Simulation summary

Crystal, Case, Theory, Remark, Result
anatase TiO2 with 1 Ti replaced by Zr in a supercell of 8 formula units, "(001) film at -2% biaxial strain, space group P2, the ideal anatase cell's axes a ≤ b, single domain at 0 K and fixed strain", PBEsol, the same calculation in r2SCAN+rVV10 missed its lab check; its symmetry isn't settled, average static dielectric constant 38.9; static out-of-plane permittivity 27.3; static κ along the a axis 44.7; static ε_r along b 44.7; c-axis static dielectric constant 27.3
anatase TiO2 with 5 Hf for Ti in 8 formula units, "one quasi-random cell, stress-free, space group P2, the ideal anatase cell's axes a ≤ b, single domain at 0 K and fixed strain", LDA, the same calculation in r2SCAN+rVV10 missed its lab check, average static dielectric constant 20.2; static κ along the a axis 22.1; static ε_r along b 22.1; c-axis static dielectric constant 16.3
"Al-doped monoclinic Hf0.5Zr0.5O2 (P21/c) with 6.25% of cation sites doped, charge-compensating O vacancies on 1.56% of O sites and uncompensated O vacancies on a further 3.12%", "stress-free, one quasi-random Hf15Zr15Al2O61 cell", LDA, not checked against measurements, "⟨ε^S⟩, static relative permittivity 19.0; direction-averaged optical permittivity 5.66; smallest principal value of ε_r^S (static) 15.5; intermediate principal value of the clamped static dielectric tensor 20.2; largest principal static dielectric constant at fixed strain 21.2"
polar orthorhombic HfO2 (space group 29) with cation-site Sc at 18.8% and compensating O vacancies on 4.69% of the O sublattice, "stress-free, one quasi-random Hf26Sc6O61 cell", HSE06, the polar phase is strongly distorted; a more distorted form of the stress-free polar phase is lower, "⟨ε^S⟩, static relative permittivity 25.0; static relative permittivity ε_r along the long axis a at constant strain 19.6; ε_b at fixed strain (static) 23.1; static relative permittivity ε_r along the polar c-axis at constant strain 32.1"
polar orthorhombic ZrO2 (space group 29) with cation-site Zn at 9.38% and compensating O vacancies on 4.69% of the O sublattice, "stress-free, one quasi-random Zr29Zn3O61 cell", LDA, -, "⟨ε^S⟩, static relative permittivity 24.5; static relative permittivity ε_r along the long axis a at constant strain 21.6; ε_b at fixed strain (static) 24.9; static relative permittivity ε_r along the polar c-axis at constant strain 27.1"
TiO2 (rutile), "(101) film clamped to the lattice of WO2, space group P1, the ideal rutile cell's axes, single domain at 0 K and fixed strain", r2SCAN+rVV10 with PBEsol's Born charges and ε∞, this method missed its lab check; undoped rutile TiO2 comes out much too soft, average static dielectric constant 108; static out-of-plane permittivity 101; static κ along the a axis 80.2; static ε_r along b 92.0; c-axis static dielectric constant 151
monoclinic (P21/c) Hf0.5Zr0.5O2 with Al on 6.25% of the cation sites and compensating vacancies on 1.56% of the O sites, "stress-free, one quasi-random Hf15Zr15Al2O63 cell", PBEsol, -, "⟨ε^S⟩, static relative permittivity 18.9; smallest principal value of ε_r^S (static) 15.9; intermediate principal value of the clamped static dielectric tensor 19.4; largest principal static dielectric constant at fixed strain 21.3"
"6.25 cat% La-doped t-ZrO2 (P42/nmc) with charge-compensating vacancies on 1.56% of the oxygen sites and dopants filling, one after another, neighboring cation layers normal to the polar-phase b axis", "stress-free, Zr30La2O63 cell", PBEsol, "the same calculation in r2SCAN+rVV10 missed its lab check; the tetragonal cell is distorted, and is tetragonal only on average", "⟨ε^S⟩, static relative permittivity 44.5; smallest principal value of ε_r^S (static) 24.9; intermediate principal value of the clamped static dielectric tensor 50.6; largest principal static dielectric constant at fixed strain 57.9"
beryllium-doped tetragonal ZrO2 (space group P42/nmc) with Be on 9.38% of its cation sites and compensating vacancies on 4.69% of its O sites, "stress-free, one quasi-random Zr29Be3O61 cell", r2SCAN+rVV10, "this method missed its lab check; the tetragonal cell is distorted, and is tetragonal only on average", "⟨ε^S⟩, static relative permittivity 25.7; smallest principal value of ε_r^S (static) 24.4; intermediate principal value of the clamped static dielectric tensor 25.8; largest principal static dielectric constant at fixed strain 27.0"
polar orthorhombic Hf0.5Zr0.5O2 (space group 29) with cation-site Ba at 3.12% and compensating O vacancies on 1.56% of the O sublattice, "(001) film at -2% biaxial strain, one quasi-random Zr16Hf15BaO63 cell", LDA, not checked against measurements, "⟨ε^S⟩, static relative permittivity 21.9; low-frequency dielectric constant along the growth direction at constant strain 24.1; direction-averaged optical permittivity 5.33; static relative permittivity ε_r along the long axis a at constant strain 19.2; ε_b at fixed strain (static) 22.5; static relative permittivity ε_r along the polar c-axis at constant strain 24.1"
gadolinium-doped tetragonal HfO2 (space group P42/nmc) with Gd on 6.25% of its cation sites and compensating vacancies on 1.56% of its O sites, "clamped to the polar phase's (111) plane at -3% biaxial strain, in its own lowest orientation, one quasi-random Hf30Gd2O63 cell", PBEsol, "the same calculation in r2SCAN+rVV10 missed its lab check; the tetragonal cell is distorted, and is tetragonal only on average", "⟨ε^S⟩, static relative permittivity 22.2; strain-clamped static relative permittivity normal to the film, c axis at about 55° to the normal 21.1; smallest principal value of ε_r^S (static) 17.1; intermediate principal value of the clamped static dielectric tensor 23.4; largest principal static dielectric constant at fixed strain 26.1"
tetragonal (P42/nmc) Hf0.5Zr0.5O2 with Ce on 37.5% of the cation sites, "stress-free, one quasi-random Ce12Hf10Zr10O64 cell", r2SCAN+rVV10, "this method missed its lab check; the tetragonal cell is distorted, and is tetragonal only on average", "⟨ε^S⟩, static relative permittivity 41.8; smallest principal value of ε_r^S (static) 27.4; intermediate principal value of the clamped static dielectric tensor 40.6; largest principal static dielectric constant at fixed strain 57.3"
"monoclinic HfO2 (P21/c) alloyed with Al and Nb at 3.12% and 3.12% of the metal sites, respectively", "stress-free, one quasi-random Hf30AlNbO64 cell", HSE06, -, "⟨ε^S⟩, static relative permittivity 17.6; smallest principal value of ε_r^S (static) 14.8; intermediate principal value of the clamped static dielectric tensor 18.2; largest principal static dielectric constant at fixed strain 19.9"
tetragonal (P42/nmc) HfO2 with Ba on 6.25% of the cation sites and compensating vacancies on 3.12% of the O sites, "stress-free, one quasi-random Hf30Ba2O62 cell", r2SCAN, "the same calculation in r2SCAN+rVV10 missed its lab check; the tetragonal cell is distorted, and is tetragonal only on average", "⟨ε^S⟩, static relative permittivity 27.3; smallest principal value of ε_r^S (static) 22.6; intermediate principal value of the clamped static dielectric tensor 27.8; largest principal static dielectric constant at fixed strain 31.4"
yttrium-doped tetragonal HfO2 (space group P42/nmc) with Y on 6.25% of its cation sites and compensating vacancies on 1.56% of its O sites, "clamped to the polar phase's (001) plane at -2% biaxial strain, in its own lowest orientation, one quasi-random Hf30Y2O63 cell", r2SCAN+rVV10, this method missed its lab check, "⟨ε^S⟩, static relative permittivity 38.3; static permittivity normal to the film at fixed strain, with its fourfold axis in the film's plane 47.9; smallest principal value of ε_r^S (static) 19.9; intermediate principal value of the clamped static dielectric tensor 40.1; largest principal static dielectric constant at fixed strain 54.9"
strontium-doped tetragonal Hf0.5Zr0.5O2 (space group P42/nmc) with Sr on 3.12% of its cation sites and compensating vacancies on 1.56% of its O sites, "clamped to the polar phase's (111) plane at -1% biaxial strain, in its own lowest orientation, one quasi-random Zr16Hf15SrO63 cell", r2SCAN+rVV10, "this method missed its lab check; the tetragonal cell is distorted, and is tetragonal only on average", "⟨ε^S⟩, static relative permittivity 32.2; strain-clamped static relative permittivity normal to the film, c axis at about 55° to the normal 30.1; smallest principal value of ε_r^S (static) 23.7; intermediate principal value of the clamped static dielectric tensor 32.6; largest principal static dielectric constant at fixed strain 40.3"
"Al,Ce-codoped m-HfO2 (P21/c), 12.5% Al and 6.25% Ce per cation site, compensating V_O on 3.12% of O sites", "stress-free, one quasi-random Hf26Al4Ce2O62 cell", r2SCAN, -, "⟨ε^S⟩, static relative permittivity 18.6; smallest principal value of ε_r^S (static) 16.1; intermediate principal value of the clamped static dielectric tensor 18.8; largest principal static dielectric constant at fixed strain 20.9"
Ti-substituted HfO2 with the tetragonal P42/nmc structure and an Ti cation fraction of 6.25%, "clamped to the polar phase's (111) plane at +2% biaxial strain, in its own lowest orientation, one quasi-random Hf30Ti2O64 cell", LDA, "the same calculation in r2SCAN+rVV10 missed its lab check; the tetragonal cell is distorted, and is tetragonal only on average", "⟨ε^S⟩, static relative permittivity 43.6; strain-clamped static relative permittivity normal to the film, c axis at about 55° to the normal 32.3; smallest principal value of ε_r^S (static) 19.5; intermediate principal value of the clamped static dielectric tensor 33.8; largest principal static dielectric constant at fixed strain 77.6"
"vacancy-compensated Pr-doped HfO2 (monoclinic, P21/c) with 6.25% Pr on cation sites and 1.56% vacancies on O sites", "stress-free, one quasi-random Hf30Pr2O63 cell", r2SCAN, -, "⟨ε^S⟩, static relative permittivity 18.3; smallest principal value of ε_r^S (static) 15.3; intermediate principal value of the clamped static dielectric tensor 19.0; largest principal static dielectric constant at fixed strain 20.4"
polar orthorhombic HfO2 (space group 29) with cation-site Al at 6.25% and compensating O vacancies on 1.56% of the O sublattice, "(001) film at -3% biaxial strain, one quasi-random Hf30Al2O63 cell", r2SCAN, not checked against measurements, "⟨ε^S⟩, static relative permittivity 21.4; low-frequency dielectric constant along the growth direction at constant strain 25.4; direction-averaged optical permittivity 4.65; static relative permittivity ε_r along the long axis a at constant strain 18.2; ε_b at fixed strain (static) 20.7; static relative permittivity ε_r along the polar c-axis at constant strain 25.4"
rutile TiO2 supercell (8 formula units) with 1 Ba substituting for Ti and 2 F for O, "lowest arrangement found, stress-free, space group Imm2, the ideal rutile cell's axes a ≤ b, single domain at 0 K and fixed strain", PBEsol, the same calculation in r2SCAN+rVV10 missed its lab check; the rutile cell is partly reconstructed; undoped rutile TiO2 comes out much too soft, average static dielectric constant 33.0; static κ along the a axis 34.0; static ε_r along b 34.0; c-axis static dielectric constant 31.0
polar orthorhombic (Pca21) ZrO2 with S on 3.12% of the anion sites, "stress-free, Zr32O62S2 cell", r2SCAN, -, "⟨ε^S⟩, static relative permittivity 27.0; static relative permittivity ε_r along the long axis a at constant strain 23.5; ε_b at fixed strain (static) 28.5; static relative permittivity ε_r along the polar c-axis at constant strain 28.8"
"vacancy-compensated Mg-doped ZrO2 (monoclinic, P21/c) with 6.25% Mg on cation sites and 3.12% vacancies on O sites", "clamped to the polar phase's (001) plane at +2% biaxial strain, in its own lowest orientation, one quasi-random Zr30Mg2O62 cell", PBEsol, not checked against measurements, "⟨ε^S⟩, static relative permittivity 19.7; static out-of-plane κ at fixed strain, long and twofold axes in the film plane 21.5; direction-averaged optical permittivity 5.12; smallest principal value of ε_r^S (static) 17.1; intermediate principal value of the clamped static dielectric tensor 20.3; largest principal static dielectric constant at fixed strain 21.5"
(001) MgO/BeO superlattice in the rock-salt structure, "5 and 1 cation planes in turn, stress-free, space group P21, pseudocubic axes a ≤ b, single domain at 0 K and fixed strain", PBEsol, "not checked against measurements; functionals give different space groups; r2SCAN+rVV10 misses the rise in permittivity seen in real (Be,Mg)O films", average static dielectric constant 11.8; out-of-plane static relative permittivity 15.1; static κ along the a axis 10.1; static ε_r along b 10.3; c-axis static dielectric constant 15.1
polar orthorhombic Hf0.5Zr0.5O2 (space group 29) with cation-site Zn at 3.12% and compensating O vacancies on 1.56% of the O sublattice, "(111) film at 0% biaxial strain, one quasi-random Zr16Hf15ZnO63 cell", LDA, not checked against measurements, "⟨ε^S⟩, static relative permittivity 23.1; low-frequency dielectric constant along the growth direction at constant strain 23.1; direction-averaged optical permittivity 5.29; static relative permittivity ε_r along the long axis a at constant strain 20.0; ε_b at fixed strain (static) 24.8; static relative permittivity ε_r along the polar c-axis at constant strain 24.3"
monoclinic Hf0.5Zr0.5O2 (P21/c) alloyed with Si at 6.25% of the metal sites, "clamped to the polar phase's (001) plane at -2% biaxial strain, in its own lowest orientation, one quasi-random Hf15Zr15Si2O64 cell", r2SCAN+rVV10, not checked against measurements; the monoclinic phase is strongly distorted, "⟨ε^S⟩, static relative permittivity 19.4; out-of-plane static permittivity at fixed strain, long axis along the film normal and twofold axis in plane 17.3; direction-averaged optical permittivity 4.64; smallest principal value of ε_r^S (static) 16.4; intermediate principal value of the clamped static dielectric tensor 18.5; largest principal static dielectric constant at fixed strain 23.5"
polar orthorhombic (Pca21) Hf0.5Zr0.5O2 with La on 3.12% of the cation sites and F on 1.56% of the anion sites, "stress-free, one quasi-random Zr16Hf15LaO63F cell", LDA, -, "⟨ε^S⟩, static relative permittivity 23.2; static relative permittivity ε_r along the long axis a at constant strain 20.3; ε_b at fixed strain (static) 25.3; static relative permittivity ε_r along the polar c-axis at constant strain 23.8"
"Al,Ga-codoped m-ZrO2 (P21/c), 3.12% Al and 3.12% Ga per cation site, compensating V_O on 1.56% of O sites", "stress-free, one quasi-random Zr30AlGaO63 cell", LDA, -, "⟨ε^S⟩, static relative permittivity 19.2; smallest principal value of ε_r^S (static) 16.1; intermediate principal value of the clamped static dielectric tensor 20.0; largest principal static dielectric constant at fixed strain 21.5"
anatase TiO2 with 1 Ti replaced by Si in a supercell of 16 formula units, "stress-free, space group P-4m2, the ideal anatase cell's axes a ≤ b, single domain at 0 K and fixed strain", LDA, the same calculation in r2SCAN+rVV10 missed its lab check, average static dielectric constant 39.0; static κ along the a axis 45.8; static ε_r along b 45.8; c-axis static dielectric constant 25.4
perovskite-structured SrTiO3, "(001) film clamped to the lattice of SrVO3, space group I4cm, pseudocubic axes a ≤ b, single domain at 0 K and fixed strain", PBEsol, "the same calculation in r2SCAN+rVV10 missed its lab check; the cell is polar, so this may be a frozen ferroelectric's response; omits the quantum motion that keeps real SrTiO3 non-polar", average static dielectric constant 96.8; static out-of-plane permittivity 51.5; static κ along the a axis 120; static ε_r along b 120; c-axis static dielectric constant 51.5
polar orthorhombic (Pca21) ZrO2 with Y on 12.5% of the cation sites and compensating vacancies on 3.12% of the O sites, "stress-free, one quasi-random Zr28Y4O62 cell", PBEsol, a more distorted form of the stress-free polar phase is lower, "⟨ε^S⟩, static relative permittivity 26.8; direction-averaged optical permittivity 5.28; static relative permittivity ε_r along the long axis a at constant strain 21.8; ε_b at fixed strain (static) 26.9; static relative permittivity ε_r along the polar c-axis at constant strain 31.6"
tetragonal (P42/nmc) HfO2 co-doped with 6.25 at.% Sc and 6.25 at.% Ta (cation basis), "stress-free, one quasi-random Hf28Sc2Ta2O64 cell", PBEsol, "the same calculation in r2SCAN+rVV10 missed its lab check; the tetragonal cell is distorted, and is tetragonal only on average; the cell is held, and may deform if free; functionals disagree widely; the atoms moved further after the cell was relaxed, which leaves some stress", "⟨ε^S⟩, static relative permittivity 61.4; smallest principal value of ε_r^S (static) 19.4; intermediate principal value of the clamped static dielectric tensor 70.1; largest principal static dielectric constant at fixed strain 94.8"